* (103) Ba7Bi3O2 surface (#139): r2SCAN surface energy 0.44 J/m2
* Ti7Ni6 (R-3m), (10-14) surface: r2SCAN surface energy 2.25 J/m2
* (111) KSmB12 surface (#225): r2SCAN surface energy 2.01 J/m2
* (010) Tl2Cu2SnTe4 surface (#42): r2SCAN+rVV10 surface energy 0.33 J/m2
* (010) HfNb3C4 surface (#65): r2SCAN surface energy 1.60 J/m2
* LaAg8Al4 (I4/mmm), (110) surface: r2SCAN surface energy 1.15 J/m2
* Ca7Sb3O2 (Cmmm), (010) surface: r2SCAN+rVV10 surface energy 0.31 J/m2
* (102) CaNi2Ge2 surface (#139), spin polarization neglected: r2SCAN surface energy 1.19 J/m2
* (100) Mg2HgF6 surface (#136): r2SCAN surface energy 0.59 J/m2
* (0001) Ho3CrO6 surface (#148): r2SCAN (remark: may be polar) surface energy 1.62 J/m2
* (01-11) Au2InGaO4 surface (#164): r2SCAN surface energy 0.94 J/m2
* V5InC2 (Immm), (015) surface: r2SCAN surface energy 2.25 J/m2
* (100) GdRhTe surface (#216): r2SCAN surface energy 0.98 J/m2
* BaY2O4 (Pnma), (410) surface: r2SCAN surface energy 1.21 J/m2
* KAg3Al2 (Cmcm), (110) surface, another cut: r2SCAN surface energy 0.75 J/m2
* (001) Tl2Te3O7 surface (#2): r2SCAN surface energy 0.17 J/m2